First-principles data

| Formula | Space group | Method | Remark | Formation energy [eV/atom] |
|---|---|---|---|---|
| MoV2B6 | P6/mmm | MS2 | doubtful: it includes the strain energy of another functional's geometry | -0.54 |
| Zr4Ta4ZnAu3 | I4mm | r²SCAN | - | -0.29 |
| TlCs4Cl5 | I4, no. 79 | MS-B86bl | doubtful: it includes the strain energy of another functional's geometry | -1.75 |
| Sn2AsS | R-3m | LDA | - | -0.23 |
| ZrSe2Cl2 | C2/m | LDA | doubtful: it includes the strain energy of another functional's geometry | -1.47 |
| HgTlCsS2 | P2/c, no. 13 | N12 | - | -0.48 |
| InCdPSe | R3m, no. 160 | PET-MAD-S 1.6 (machine-learned potential) | - | -0.55 |
| Cd2Sn4SeTe5 | P3m1, no. 156 | LDA | doubtful: it includes the strain energy of another functional's geometry | -0.30 |
| Ni2W | Immm, no. 71 | r2SCAN-L | - | -0.05 |
| CuV | Pmma, no. 51 | MS-B86bl | doubtful: it includes the strain energy of another functional's geometry | 0.09 |
| V4SiSnC2 | P-6m2, no. 187 | RPA@r2SCAN | - | -0.45 |
| ZrSc2CaO6 | R-3, no. 148 | PBEsol | - | -3.44 |
| HfTi3C4 | Pm-3m | OFR2 | - | -1.02 |
| Sc2TiSnO7 | Cm | LDA | doubtful: it includes the strain energy of another functional's geometry | -3.20 |
| BiSb3Se6 | Cm, no. 8 | HSE06+D3(BJ) | - | -0.29 |
| V2Hf2CN3 | Cmmm, no. 65 | r2SCAN+rVV10 | - | -1.40 |
| InGeGaTe3 | I4mm, no. 107 | r2SCAN+SOC | - | -0.19 |
| AlZnBa4 | P4/mmm, no. 123 | PET-OMat-S (machine-learned potential) | - | -0.12 |
| AuBa2Sb | Amm2, no. 38 | SCAN | doubtful: it includes the strain energy of another functional's geometry | -1.04 |
| MoNiAl | P-6m2 | HSE06 | doubtful | -0.09 |
| IrCdAgH6 | F-43m, no. 216 | r²SCAN | - | -0.01 |
| CsZn4P3 | P4/mmm | WC | - | -0.32 |
| SnInCu | P63mc, no. 186 | r²SCAN | - | 0.07 |
| Zn3MgS2Te2 | R3m, no. 160 | PET-OMAD-S+D3(BJ) (machine-learned potential) | - | -0.60 |
| ordered HgSe0.75Te0.25 | R3m, no. 160 | LDA | - | -0.17 |
| CuTi3 | P4/mmm, no. 123 | WC | doubtful: it includes the strain energy of another functional's geometry | -0.06 |
| Cu2Ir | Cmcm | LDA | - | 0.16 |
| Pt4I5Br3 | P1 | r²SCAN | - | -0.39 |
| Zn3MoN4 | I-42m | PET-OMat-S (machine-learned potential) | - | -0.26 |
| Pt2CuZn | I4/mmm | PET-OMAD-S (machine-learned potential) | - | -0.37 |
| ZnCd3SeTe3 | R3m, no. 160 | r2SCAN+D3(BJ)-ATM | - | -0.58 |
| RuTaO4 | Cmmm, no. 65 | mBEEF | - | -2.11 |